First-principles data

According to r2SCAN+rVV10, a surface Ru atom (bonded to 6 Al and 4 Ru, and to N of the adsorbate; 0.2 Å above the adsorbate-free surface's top heavy atom; one of 2 alike) beside intact adsorbed SiH(NMe2)3 on bare RuAl (110) substrate (surface concentration Γ = 1.00 nm⁻²) (remark: at best metastable, as a reacted form is lower) has a shortest bond length Ru-Al of 2.58 Å, a longest bond length Ru-Al of 2.68 Å, a shortest bond length Ru-Ru of 2.97 Å, a longest bond length Ru-Ru of 3.10 Å and a bond length Ru-N (to the adsorbate) of 2.32 Å.